Computed values

the reaction AlClI3* → AlClI2* + I* on Al-terminated γ-TiAl(110) was studied in harmonic transition-state theory on RPBE//rev-vdW-DF2 (remark: only an estimate, as no saddle converged), where its log₁₀(k_−1/s⁻¹), reverse step, per site with θ = 1 for each reacting adsorbate, T = 300 °C equals 1.8.